Crystal; Space group; Theory; Result
Ba2AuBi2; C2/m, No. 12; r²SCAN+rVV10; "distance between the nearest gold and bismuth atoms 2.81 Å; distance between the nearest barium and bismuth atoms 3.52 Å"
CsCrP2OS6; C2; r²SCAN+rVV10; "distance between the nearest phosphorus and oxygen atoms 1.66 Å; distance between the nearest phosphorus and sulfur atoms 1.95 Å; distance between the nearest chromium and sulfur atoms 2.30 Å; distance between the nearest cesium and sulfur atoms 3.49 Å"
YRu2GeSi; I4mm, No. 107; r2SCAN; "distance between the nearest ruthenium and silicon atoms 2.35 Å; distance between the nearest ruthenium and germanium atoms 2.44 Å; distance between the nearest yttrium and ruthenium atoms 3.17 Å"
RaGeO3; P212121; r2SCAN; "distance between the nearest germanium and oxygen atoms 1.72 Å; distance between the nearest radium and oxygen atoms 2.73 Å"
RbPuSeS; R3m, No. 160; r²SCAN+rVV10; "distance between the nearest plutonium and sulfur atoms 2.83 Å; distance between the nearest plutonium and selenium atoms 2.93 Å; distance between the nearest rubidium and selenium atoms 3.39 Å"
CeAcTaN4; Cmcm, No. 63; r2SCAN; "distance between the nearest tantalum and nitrogen atoms 1.92 Å; distance between the nearest cerium and nitrogen atoms 2.08 Å; distance between the nearest actinium and nitrogen atoms 2.52 Å"
Ni5Ti(PO4)6; R3; r²SCAN+U; "distance between the nearest phosphorus and oxygen atoms 1.51 Å; distance between the nearest titanium and oxygen atoms 1.86 Å; distance between the nearest nickel and oxygen atoms 1.94 Å"
Na6CuF12; R-3, No. 148; r2SCAN; "distance between the nearest copper and fluorine atoms 1.89 Å; shortest F–F bond length 1.98 Å; distance between the nearest sodium and fluorine atoms 2.25 Å"
La8Mg2Al; C2/m; r2SCAN; "distance between the nearest lanthanum and aluminum atoms 3.33 Å; distance between the nearest lanthanum and magnesium atoms 3.34 Å"
IrHCl4; C2/c, No. 15; r²SCAN+rVV10; "distance between the nearest hydrogen and chlorine atoms 1.56 Å; distance between the nearest iridium and chlorine atoms 2.35 Å"
CaY3Ru; C2/m, No. 12; r2SCAN; "distance between the nearest yttrium and ruthenium atoms 2.76 Å; shortest Ca–Ca bond length 3.45 Å"
CaMg2Ag; P4/nmm, No. 129; r2SCAN; "distance between the nearest magnesium and silver atoms 2.86 Å; distance between the nearest calcium and silver atoms 3.15 Å"